DFT results

We ran PBEsol+DMFT on the (010) facet of RhCoCuAl₃ [Amm2, orthorhombic] (6.2 Å film) and found that its calculated band gap is 0.0 eV.

When the (001) facet of Bi₂SSe₂ [Pnma, orthorhombic] (11.5 Å film) is calculated with HISS, the calculated band gap is 2.0 eV.

We ran PBEsol on KRb₅Au₂Br₄ [C2/m, monoclinic] and found that its mean electronic relative permittivity is 2.971 and its long-wavelength refractive index (mean over directions) is 1.724.

We ran rev-vdW-DF2 on the (112̄0) facet of SrHgPb [P6₃mc, hexagonal] (10.0 Å film) and found that its ionization energy is 3.5 eV.

We ran PBEsol on potassium substituting for rubidium (site 1 of 2) in Mo3Rb2As3 [P-6m2] (1 in 8) and found that its substitution energy is 0.1 eV.

When W3MoSe4Te4 [P-6m2] is calculated with mBEEF, the calculated widest gap near the Fermi level is 0.625 eV and the calculated gap between filled and empty levels is 0.625 eV.

When a sheet of MnSbTe [P3m1] (2 layers) is calculated with HISS (remark: doubtful: this k-mesh is coarse for a metal), the work function is 5.4 eV.

We ran r2SCAN on the (101) surface of ScTiP [P4/nmm] (13.1 Å film) and found that its density of states within about 0.2 eV of the Fermi level is 0.964 states/eV per atom.

When the (010) facet of σ-Ni₂P₂O₇ (14.7 Å film) is calculated with HISS (remark: not the ground state), the largest spin moment on one atom is 1.808 μB.

When Pt₅Zn₄Ga [P4/mmm, tetragonal] is calculated with rev-vdW-DF2 (remark: doubtful: it includes the strain energy of another functional's geometry), the formation energy is -0.5 eV per atom.

We ran PET-OMat-S (machine-learned potential) on an Al substitutional on Mn (Al_Mn) in MnGa₂Se₄ [I4̄, tetragonal] (1 in 5) and found that its substitution energy is -0.7 eV.

When a Ti substitutional on Y (Ti_Y) in Y₃MoO₆ [R3̄, rhombohedral] (16.7% Ti) is calculated with LAK (remark: doubtful), the net spin moment of the cell is 5 μB and the largest spin moment on one atom is 2.460 μB.